Q: What does GGA-PBEsol give for Mn diffusion along the Σ11 (332)[1-10] symmetric tilt grain boundary in fcc Cu (remark: the same calculation in r2SCAN missed its lab check)?
A: The substitutional Mn energy relative to the most stable Mn site there is 0.00 eV, the excess energy of the Mn_Cu–V_Cu defect complex over the most favorable Mn state there is 0.39 eV and the interstitial or interstitialcy Mn defect energy, with the most stable Mn state there as zero is 0.80 eV.